At the r²SCAN level, Li migration by the vacancy mechanism in Ti2N (P42/mnm) (on Ti's site, paired with a vacancy of Ti) shows a μ(Li) at the transition state of 0.0 μB, a relaxation volume at the saddle point of -3.8 Å^3 and a minimum Li-N distance at the transition state of 2.02 Å.